{"formula": "B₂NP", "sg": "Pmn2₁", "case": "(100) surface plane, 10.0 Å thick film", "xc": "DFT (PBEsol)", "electron affinity [eV]": 4.20}
{"formula": "NaBa2O6I", "sg": "Fm-3m", "case": "(110) surface, 5.9 Å film", "xc": "PBEsol+D3", "electron affinity [eV]": 2.59}
{"formula": "Ga₂SeTe₂", "sg": "Cc", "case": "(010) surface plane, 10.5 Å thick film", "xc": "DFT (PBEsol)", "electron affinity [eV]": 4.30}
{"formula": "GaCuOS", "sg": "P2₁/c", "case": "(110) surface plane, 8.9 Å thick film", "xc": "rMS-RPBEl", "electron affinity [eV]": 3.73}
{"formula": "zinc-blende beryllium polonide", "sg": "F-43m", "case": "(110) surface plane, 6.2 Å thick film", "xc": "DFT (r2SCAN)", "electron affinity [eV]": 3.83}
{"formula": "AuBa₂N", "sg": "R3m", "case": "(11-20) surface plane, 7.9 Å thick film", "xc": "r2SCAN+D4", "electron affinity [eV]": 1.54}
{"formula": "PbZrO₄", "sg": "I4₁md", "case": "(110) surface plane, 4.9 Å thick film", "xc": "r2SCAN+rVV10", "electron affinity [eV]": 6.20}
{"formula": "HgCd₄Se₂Te₃", "sg": "R3m", "case": "(010) surface plane, 9.0 Å thick film", "xc": "PBEsol+D3(BJ)", "electron affinity [eV]": 4.08}
{"formula": "TaCuRb₂S₄", "sg": "Fddd", "case": "(100) surface plane, 5.5 Å thick film", "xc": "hybrid DFT (HSE06)", "electron affinity [eV]": 3.20}
{"formula": "BiAgBaS₃", "sg": "P2₁/m", "case": "(100) surface plane, 8.2 Å thick film", "xc": "DFT (r2SCAN)", "electron affinity [eV]": 4.65}
{"formula": "ZnCd₂MgS₄", "sg": "R3m", "case": "(11-20) surface plane, 10.0 Å thick film", "xc": "GAM", "electron affinity [eV]": 3.79}
{"formula": "Al₅P₃Sb₂", "sg": "Imm2", "case": "(100) surface plane, 8.1 Å thick film", "xc": "HISS", "electron affinity [eV]": 4.04}
{"formula": "orthorhombic bismuth orthovanadate", "case": "(010) surface plane, 5.9 Å thick film", "xc": "DFT (PBEsol)", "electron affinity [eV]": 4.69}
{"formula": "ZnSi₂O₅", "sg": "Cmcm", "case": "(001) surface plane, 4.9 Å thick film", "xc": "hybrid DFT (HSE06)", "electron affinity [eV]": 3.77}
{"formula": "Na3TaS4", "sg": "I-42m", "case": "(100) surface, 6.2 Å film", "xc": "DFT (r2SCAN)", "electron affinity [eV]": 2.60}
{"formula": "tungsten telluride (WTe₂)", "sg": "P-6m2", "case": "two-dimensional (2D) nanosheet, 3 ML", "xc": "DFT (r2SCAN)", "electron affinity [eV]": 3.66}